## YVGe (I4/mmm), double counting: fixed, bands: r2scan, kelvin: 600
r2SCAN+DMFT at 600 K with a fixed double counting, paramagnetic results
energy gap from paramagnetic DMFT: 0.0 eV

## Mg2MnNi4Sn (I4/mmm)
DFT-r2SCAN results
theoretical bandgap energy: 0.0 eV

## YIn3N4 (Pmn21)
DFT-r2SCAN results
theoretical bandgap energy: 1.2 eV

## Pt₂IrO₆ (P3̄m1)
DFT-r2SCAN results
ρ: 10.38 g cm⁻³
energy above the convex hull of competing phases: 138 meV/atom
cohesion energy: 4.54 eV atom⁻¹
DOS at the Fermi level: 0.26 per eV per atom